Calculated properties

crystal, space group, case, theory, remark, result
TlGaSb2, P-4m2, -, hybrid DFT (HSE06), -, theoretical bandgap 0.00 eV
BiSbTe3, -, "2D form, under an in-plane biaxial strain of +3.2%", HSEsol, doubtful, valence band maximum below the vacuum level 5.74 eV
ReVS4, "P-6m2, No. 187", -, DFT (PBE), -, electronic density of states near the Fermi level (within about 0.2 eV) 0.887 states/eV per atom
NiReS4, "P2/m, No. 10", -, PET-OMat-S (machine-learned potential), doubtful: it relaxed to a cell whose proportions differ from the given one's by over 8%, atomic volume 15.8 Å³ per atom
Sc2Ga2Al3N7, "Cm, No. 8", -, DFT (PBEsol), -, directionally averaged hole effective mass (harmonic mean) 0.523 m_e
phosphorus triiodide (PI3), "R-3, No. 148", external pressure of 2 GPa, GLLB-SC, -, theoretical bandgap 2.79 eV
TiSiC2, "P3m1, No. 156", +1% (0001) biaxial strain, DFT (LDA), -, theoretical minimum direct energy gap 1.106 eV
Mo3S4Se2, -, "2D form, under an in-plane biaxial strain of -0.5%", SevenNet-0 (machine-learned potential), without LO-TO splitting, top zone-centre optical mode 422 1/cm